Calculated properties

formula & space group & case & functional & remark & result \\
\hline
C3H3BrO2 & Cmc21 & at 4 GPa & vdW-DF-C09 & - & harmonic mean of the directional hole effective masses 3.077 m_0 \\
AuGaSe$_{2}$ & Ibam & - & LDA & doubtful & harmonic mean of the directional hole effective masses 0.210 m_0 \\
GeClBr & C2/m & - & LDA & - & harmonic mean of the directional hole effective masses 1.690 m_0 \\
ScBiSe$_{3}$ & P-1 & at the lattice parameters of ScBiS$_{3}$ & r2SCAN & - & harmonic mean of the directional hole effective masses 0.401 m_0 \\
SrNiO$_{3}$ & P6$_{3}$mc & biaxially strained by -1.5% in the (11-20) plane & r2SCAN & doubtful & harmonic mean of the directional hole effective masses 4.007 m_0 \\
AuRhO2 & R-3m & +3.6% shear strain between [1-100] and [0001] & r2SCAN & doubtful & harmonic mean of the directional hole effective masses 2.102 m_0 \\
CO$_{2}$-III & Cmce & P = 2 GPa & rev-vdW-DF2 & - & harmonic mean of the directional hole effective masses 2.420 m_0 \\
CaPtP$_{6}$ & C2/m & - & TASK & - & harmonic mean of the directional hole effective masses 0.400 m_0 \\
C$_{6}$H$_{3}$Cl$_{3}$ & C2/c & biaxially strained by -1.6% in the (001) plane & r2SCAN+D3(BJ) & - & harmonic mean of the directional hole effective masses 1.853 m_0; elastic strain energy 0.586 meV/atom; average in-plane stress (σ$_{xx}$ + σ$_{yy}$)/2 (tensile > 0) -0.356 GPa \\
C18H14O2S2 & P-1 & at 4 GPa & OFR2 & doubtful & harmonic mean of the directional hole effective masses 1.270 m_0 \\
C7Br9N & Fdd2 & - & MS1 & doubtful & harmonic mean of the directional hole effective masses 6.211 m_0 \\
In$_{5}$SbS$_{9}$ & P31m & - & r2SCAN+D3(BJ) & - & harmonic mean of the directional hole effective masses 1.686 m_0 \\
C7H5P & Pc & - & HSE06+D3 & doubtful & harmonic mean of the directional hole effective masses 2.775 m_0 \\
MgPb$_{3}$S$_{4}$ & C2/m & biaxially strained by +2% in the (001) plane & LDA & - & harmonic mean of the directional hole effective masses 0.245 m_0 \\
HfMnIrGe & F-43m & - & r2SCAN & - & harmonic mean of the directional hole effective masses 0.282 m_0; Voigt–Reuss–Hill shear modulus 91.13 GPa; VRH Young's modulus 240.3 GPa; C11 355.6 GPa; C12 153.3 GPa \\
Li2CdSiS2Se2 & Cc & +1.5% biaxial strain in the (001) plane & vdW-DF-C09 & - & harmonic mean of the directional hole effective masses 0.852 m_0 \\
SrAg$_{2}$Te$_{2}$ & C2/c & - & r2SCAN & - & harmonic mean of the directional hole effective masses 0.464 m_0; ΔE relative to P-3m1 62.43 meV/atom \\
In2AlGaSe4 & P1 & -0.8% biaxial strain in the (010) plane & r2SCAN & - & harmonic mean of the directional hole effective masses 0.302 m_0 \\
CaZrP2O8 & C2/m & - & r2SCAN & doubtful & harmonic mean of the directional hole effective masses 3.556 m_0 \\
CaGeAs$_{2}$ & I-42d & - & PBEsol & doubtful: the gap is so narrow that the bands may be inverted & harmonic mean of the directional hole effective masses 0.178 m_0 \\
tetragonal tungsten bronze K$_{2}$LaNb$_{5}$O$_{15}$ & P4/mbm & biaxially strained by -1.2% in the (001) plane & PBEsol & - & harmonic mean of the directional hole effective masses 2.236 m_0; elastic strain energy 4.279 meV/atom; average in-plane stress (σ$_{xx}$ + σ$_{yy}$)/2 (tensile > 0) -4.314 GPa \\
Ca$_{2}$SiSe$_{4}$ & P2$_{1}$/m & - & TM & - & harmonic mean of the directional hole effective masses 0.569 m_0 \\
GeO$_{2}$ & Pbca & - & TPSS & - & harmonic mean of the directional hole effective masses 4.574 m_0 \\
Cs$_{2}$CaMn$_{2}$Te$_{4}$ & C2/m & biaxially strained by +1.6% in the (010) plane & r2SCAN & doubtful & harmonic mean of the directional hole effective masses 0.617 m_0 \\
BaSrGeAs$_{2}$ & P2$_{1}$ & biaxially strained by -0.75% in the (001) plane & PBEsol & - & harmonic mean of the directional hole effective masses 0.655 m_0; elastic strain energy 0.931 meV/atom; average in-plane stress (σ$_{xx}$ + σ$_{yy}$)/2 (tensile > 0) -0.657 GPa \\
Rb$_{2}$Ga$_{2}$As$_{2}$O & C2/m & - & PBEsol & doubtful & harmonic mean of the directional hole effective masses 0.342 m_0 \\
NaHgN$_{3}$O$_{6}$ & R3 & - & HSE06 & doubtful & harmonic mean of the directional hole effective masses 2.042 m_0 \\
ordered SnS$_{0.4}$Se$_{0.4}$Te$_{0.2}$ & R3m & - & r2SCAN & doubtful: the gap is so narrow that the bands may be inverted & harmonic mean of the directional hole effective masses 0.226 m_0 \\
CsLuCl$_{2}$Br$_{2}$ & R3m & - & PBEsol & - & harmonic mean of the directional hole effective masses 1.538 m_0 \\
KLaSn$_{2}$O$_{6}$ & P4/mmm & - & PBEsol & doubtful & harmonic mean of the directional hole effective masses 1.863 m_0 \\
Sc$_{2}$Se$_{3}$ & Pnma & - & mBEEF & - & harmonic mean of the directional hole effective masses 0.550 m_0; 50th-percentile optical transition energy 3.957 eV \\
ordered Pb$_{4}$CdSe$_{0.5}$S$_{2.5}$Te$_{2}$ & Cm & - & PBEsol & - & harmonic mean of the directional hole effective masses 0.304 m_0 \\